[M05-2X] Cd2Zn4SOTe4 (space group C2): theoretical band gap = 3.31 eV
[HSE06] ordered In₀.₇₅Al₀.₂₅Sb₀.₂₅P₀.₇₅ (space group Pmm2, #25): theoretical band gap = 1.20 eV
[HSE06] Mg₂N₂Zn (space group I4/mmm, #139): theoretical band gap = 1.31 eV
[r2SCAN] Ba2TlSbO6 (space group I4/m), at 4 GPa: theoretical band gap = 0.97 eV